Calculated properties

Q: What does hybrid DFT (HSE06) give for a vacancy of O next to a vacancy of O in θ-Al2O3 in C2/m (in its lowest form at each charge) (remark: not checked against measurements)?
A: The relaxation volume (charge -1, Fermi level at the valence band top) is -1.4 Å³ and the relaxation volume (charge -1, Fermi level at the conduction band bottom) is -8.6 Å³.

Q: What does CCSD(T)//ωB97X-D3(BJ) give for the gas-phase dissociative ionization e⁻ + GeCl2(CO) → GeCl2 + CO⁺ + 2 e⁻ (remark: not checked against measurements)?
A: The thermochemical threshold energy at 0 K is 14.09 eV.

Task: estimate the scalar-relativistic r2SCAN result for the H–Sn pair (neutral atoms, isolated) (Φ = V/V<sub>C</sub>, with V<sub>C</sub> the bare-nucleus Coulomb repulsion, lowest electronic state found) (remark: not checked against measurements).
Answer: screening function (0.05 Å apart) 0.649, screening function (0.07 Å apart) 0.568, screening function (0.1 Å apart) 0.471, screening function (0.125 Å apart) 0.407, screening function (0.15 Å apart) 0.356 and screening function (0.2 Å apart) 0.282

Q: What does ωB97M-V/C-PCM//B3LYP-D4 give for the aqueous cleavage of the Si-O bond of Si((CH2)3NH2)(OH)2-OSiH3 (a cluster model of a low-k film or a silane's monolayer) by HF with H3O⁺ (associative route in 1 M pre-associated etchant with 3 extra explicit solvent waters) (remark: this method missed its lab check)?
A: The Gibbs energy of the reactant complex relative to the separated reactants (25 °C) is -47.3 kJ/mol, the Gibbs energy of the first transition state relative to the separated reactants (Si-F forms, 25 °C) is -8.3 kJ/mol, the Gibbs energy of the first intermediate relative to the separated reactants (adduct, 25 °C) is -15.9 kJ/mol, the Gibbs energy of the second intermediate relative to the separated reactants (adduct, 25 °C) is -40.3 kJ/mol, the Gibbs energy of the third transition state relative to the separated reactants (Si-O breaks, 25 °C) is -37.5 kJ/mol and the Gibbs energy of the product complex relative to the separated reactants (25 °C) is -62.7 kJ/mol.

Q: What does r2SCAN+rVV10 give for a C atom (bonded to 3 H and Si; one of 3 alike) of intact adsorbed SiMe3Cl on hydroxylated monoclinic HfO<sub>2</sub> (-111) facet with 2.3 terminal OH and 2.3 μ-OH groups per nm² (θ = 0.76 nm⁻²) (remark: at best metastable, as a reacted form is lower)?
A: The bond length C-H is 1.09 Å, the bond length C-Si is 1.85 Å and the height above the adsorbate-free surface's top heavy atom is 1.4 Å.

Task: estimate the TASK on r2SCAN geometries result for SiC (polytype 3C, space group F-43m, dopant Te, C-site dopant occupancy 3.7%, concentration 1.8×10²¹ cm⁻³) (periodic neutral impurities, r2SCAN lattice of the undoped host, spin-orbit coupling neglected) (remark: the same calculation in HSE06 missed its lab check; its carriers just fill a band of the ordered array, and might be free in a random alloy).
Answer: computed change in the band gap on doping (between the host-like band edges) -0.649 eV

Task: estimate the rev-vdW-DF2//r2SCAN+rVV10 result for the reaction O-H* + HfCl4 → O-HfCl3* + HCl at a full inhibitor layer of butanoic acid (bound by nPrCOOH + OH* → C4H7O2* + H2O; 3.4 per nm²) on amorphous SiO<sub>2</sub> film surface with an areal OH density of 4.1/nm² (1.45 nm² supercell) (remark: not checked against measurements; one patch of a glass that a learned potential made; the slab has a lower form).
Answer: reaction energy (from the separated reactants to the adsorbed products) -0.45 eV and reaction energy (from the separated reactants to the separated products) 0.17 eV

Task: estimate the hybrid DFT (HSE06) result for Bi on Si's site in beta-Si3N4 in P63/m (net spin 1 μB at charge 0 and 0 μB at charge -1, in a metastable form at charge 0) (remark: it has rearranged away from the named sites; one charge is never the lowest (negative U); such values missed their lab check).
Answer: emission width at 0 K (electron capture at charge 0) 0.66 eV and emission width at 0 K (hole capture at charge -1) 0.61 eV

Q: What does LAK on r2SCAN geometries give for an In atom (bonded to 6 O; 2.65 Å from the defect) at interstitial H (charge +1; as a hydroxyl; nearest metals Zn at 2.6 Å, In at 2.6 Å, In at 2.7 Å, Ga at 3.3 Å and Ga at 3.6 Å) in low-density a-InGaZnO<sub>4</sub> (ρ = 4.75 g/cm³) (remark: such values missed their lab check, which had only other elements; a learned potential made the glass; includes a lasting rearrangement of the glass)?
A: The quadrupole coupling C_Q of ¹¹⁵In is -147 MHz.

Task: estimate the ωB97X-D3(BJ) result for gaseous ZrCl(OMe)3⁺ (doublet, cation of: chlorotrimethoxozirconium).
Answer: Hirshfeld charge on the Zr atom 0.91 e, Hirshfeld charge on the Cl atom -0.16 e, least positive Hirshfeld charge on one methoxo ligand -0.06 e, most positive Hirshfeld charge on one methoxo ligand 0.37 e, Hirshfeld spin population on the Zr atom 0.01 and Hirshfeld spin population on the Cl atom 0.00

Task: estimate the rev-vdW-DF2 result for an adlayer of CH3O on Si-terminated hexagonal MoSi2(10-11) (1.07 nm² cell) (remark: the surface itself rearranges).
Answer: work function (5.6 per nm²) 3.47 eV, mean Bader charge per adsorbate (5.6 per nm²) -0.83 e, work function (6.6 per nm²) 3.06 eV, mean Bader charge per adsorbate (6.6 per nm²) -0.84 e, work function (8.4 per nm²) 3.01 eV and mean Bader charge per adsorbate (8.4 per nm²) -0.83 e

Q: What does ωB97X-D3(BJ) give for gaseous ZrOCl (name: chlorooxozirconium)?
A: The Hirshfeld charge on the Zr atom is 0.70 e, the Hirshfeld charge on the O atom is -0.46 e, the Hirshfeld charge on the Cl atom is -0.24 e, the Hirshfeld spin population on the Zr atom is 0.98, the Hirshfeld spin population on the O atom is 0.00 and the Hirshfeld spin population on the Cl atom is 0.01.